Calculated properties

HSE06 (partly with r2SCAN force constants) + T-matrix and Boltzmann transport gives Mo on In's site in bixbyite In2O3 [Ia-3] (C2-symmetric In site, charge +3, no free-carrier scattering, 1e20 defects/cm³) (remark: the same calculation in r2SCAN missed its lab check on dopants that give free carriers; the defect's scattering is probably a little low) a phonon thermal conductivity at 300 K with mean free paths limited to 20 nm by boundary scattering of 3.16 W/(m K), a phonon thermal conductivity at 300 K with mean free paths limited to 100 nm by boundary scattering of 4.93 W/(m K) and a phonon thermal conductivity at 300 K with mean free paths limited to 1000 nm by boundary scattering of 8.10 W/(m K).
TASK predicts that oxygen vacancy near the a-La2O3/a-HfO2 interface (distance to interface 2 = 3.5 Å, in a-La2O3, La coordination number 4) (remark: one site in one model; shallow levels aren't counted; a nearby site is lower; a lower state of another sort isn't counted; includes a wider rearrangement of the stack; a lower structure may be missing) has a stable charge state q at EF = EV (amorphous La2O3) of 2 e and a stable charge state at the CBM of amorphous La2O3 of 0.00 e.
DFT (r2SCAN) gives substitutional Mo solute on the Ru site at a coherent (10-11) twin boundary in ruthenium [#194] a Mo Bader charge, tighter site in the fault plane of 0.84 e, a shortest Mo–neighbor bond length on the tighter site in the fault plane of 2.519 angstrom, a Bader charge of Mo far from the fault of 0.85 e, a shortest interatomic distance to Mo at a site far from the fault of 2.652 angstrom and a relaxation volume far from the fault of 2.0 Å^3.
B3LYP-D4/C-PCM with 12 explicit outer waters gives the uncharged aqueous species [Ni(C2H4NO2)2(H2O)2] (octahedral, triplet, ligand bound by 2 amine N and 2 carboxyl O; ligand, in any protonation state: glycinate) a mean Ni–O_carboxyl distance of 2.087 angstrom, a ⟨r(Ni–N_amine)⟩ of 2.091 angstrom, an average Ni–OH₂ bond length of 2.152 angstrom, a no. of H-bonds donated to outer H₂O of 6 and a number of HOH···solute hydrogen bonds from the outer waters of 6.
RPBE on r2SCAN+rVV10 geometries gives a short-circuited Mo(110)/Hf0.5Zr0.5O2(001)/Mo(110) capacitor with a polar Pca2_1 film (8 cation planes thick, ordered alloy, bcc Mo strained to fit the film, abrupt single-domain model, polarization counted from cubic fluorite, with 1 O removed for each outermost cation at its top interface, at the top electrode) (remark: the same calculation in r2SCAN+rVV10 missed its lab check; includes any change in the interface's bonding) a Φn(P away from electrode) − Φn(P toward electrode) of 0.85 eV.
LAK on r2SCAN geometries predicts that a Zn atom (bonded to 4 O; 2.13 Å from the defect) at an O vacancy holding one H (charge -1; as H on metal; the missing O was bonded to 1 Ga and 3 Zn; nearest metals Ga at 1.7 Å, Zn at 1.8 Å, Zn at 2.1 Å, Ga at 3.7 Å and In at 3.7 Å) in InGaZnO4 in a low-density amorphous state at 4.75 g/cm³ (remark: such values missed their lab check; a learned potential made the glass; it may ionize in a larger cell; metals trap two of the electrons, and in HSE06 such forms are almost never as stable as charge +1) has a zinc-67 quadrupolar coupling C_Q of 23.7 MHz.
DFT (r2SCAN) gives an In atom (bonded to 6 O; 2.16 Å from the defect) at an O vacancy holding one H (charge +1; as H on metal; the missing O was bonded to 4 In; nearest metals In at 2.2 Å, In at 2.3 Å, In at 2.5 Å, In at 2.7 Å and Zn at 2.9 Å) in a-In-Zn-O (cation ratio In:Zn = 5:1) (remark: not checked against measurements; a learned potential made the glass; without the cell's charged background, about 0.2 eV higher per unit of positive charge; with the core hole its sign may differ) an initial-state chemical shift of the In 1s binding energy from its mean in the defect-free film of 0.17 eV and an In 1s BE shift (initial state only, same atom, defective minus pristine) of 0.33 eV.
r2SCAN+rVV10 on rescaled rev-vdW-DF2 geometries predicts that S in place of one Ni atom 0.3 Å below the Ni/Si-terminated NiSi(111) surface (axes b < a < c, S relaxes off the site) (remark: the same calculation in rev-vdW-DF2 missed its lab check on pure metals) has a substitution energy E_sub with μ_S = E(H2S) − E(H2) in the gas phase and μ_Ni from FM bulk Ni of -0.16 eV and a seg. energy (ref. like site at depth 4.0 Å, negative favors this site) of -3.38 eV.
HSE06 on r2SCAN geometries predicts that a Zn atom (bonded to 4 O at 1.94 to 2.05 Å) in a-In-Zn-O (cation ratio In:Zn = 1:3) (quenched structure 4, no defects) (remark: such values missed their lab check; a learned potential made the glass) has a zinc-67 quadrupolar coupling C_Q of 22.2 MHz.
scalar-relativistic PBE0 predicts that an isolated pair of neutral Ca and Nb atoms (lowest electronic state found, relative to the separate atoms) (remark: not checked against measurements) has a pair potential V(r) at r = 0.6 Å of 842.0 eV, a pair potential V(r) at r = 0.7 Å of 513.0 eV, a pair potential V(r) at r = 0.8 Å of 316.0 eV, a pair potential V(r) at r = 0.9 Å of 195.0 eV, a pair potential V(r) at r = 1 Å of 124.7 eV and a pair potential V(r) at r = 1.1 Å of 81.27 eV.
r2SCAN+rVV10 gives single V atom on freestanding 1H-WSe2 monolayer with one Se vacancy in the top Se layer (remark: this method missed its lab check) a −ΔE_ads at the most stable site, relative to the free atom of 3.91 eV, a penetration transition-state energy vs. free atom of -0.94 eV, an adsorption energy at the most stable site relative to bulk V, negative if more stable than the bulk of 1.00 eV, an energy relative to bulk V at the transition state for passing through of 3.97 eV, an energy at the most stable site relative to an adatom on the pristine sheet of -2.36 eV and an energy difference between the penetration transition state and an adatom on the pristine sheet, positive if the transition state is higher of 0.61 eV.
DFT (r2SCAN) gives an In atom (bonded to 5 O; to 6 O without the defect; 2.51 Å from the defect) at interstitial H (charge +1; as a hydroxyl; nearest metals Ga at 2.4 Å, In at 2.5 Å, Ga at 2.5 Å, In at 2.6 Å and In at 3.3 Å) in a-In-Ga-O (cation ratio In:Ga = 3:1) (remark: such values missed their lab check, which had only other elements; a learned potential made the glass) a ¹¹⁵In C_Q of 168 MHz and an electric field gradient asymmetry parameter of 0.71.